{"formula": "4H-SiC(0001) surface with every top-layer Si capped by one H, after 1.0 H per nm² are exchanged for I", "case": "surface unit cell of 0.98 nm²", "xc": "r2SCAN+rVV10", "remark": "on the hexagonally stacked one of this polytype's two terraces; this method missed its lab check on level shifts", "shift of the vacuum level from the unmodified surface (against the potential deep in the slab) [eV]": 0.13}
{"formula": "bare Ir(111)", "case": "ordered monolayer of the phosphonic acid C11H26NO3P (R-PO(OH)2 → RPO3H* + ½ H2, R = 11-aminoundecyl), 3.93 molecules per nm², 1 per cell", "xc": "optB88-vdW on rev-vdW-DF2 geometries", "remark": "this kind of calculation missed its lab check; such changes were mostly too negative; noisy by about 0.05 eV", "change in work function on coating [eV]": -3.01}
{"formula": "gas-phase abstraction from SiH3N(CH3)2 by atomic oxygen to form SiH3N(CH2)(CH3) and OH", "xc": "PW6B95-D3(BJ)//ωB97X-D3(BJ)", "remark": "the same calculation in ωB97M-V missed its lab check on activation energies", "activation enthalpy at 298 K (from separated reactants, triplet path) [kJ/mol]": -21.2}
{"formula": "first transition state in the aqueous oxidation of the Si-H bond of SiH-H on an edge of a ten-atom cage cut from silicon and capped with H, as on a (100) face (a cluster model of silicon) by ClO⁻", "case": "3 further explicit waters, etchant at 1 mol/L, multistep oxidation; at this point: Si-O forms", "xc": "B3LYP-D4/C-PCM", "Si-H distance (bond to the leaving group) [Å]": 1.486, "magnitude of the imaginary frequency [cm-1]": 91, "Si-O distance (forming bond) [Å]": 2.277, "angle between the forming bond and the bond to the leaving group [degrees]": 82}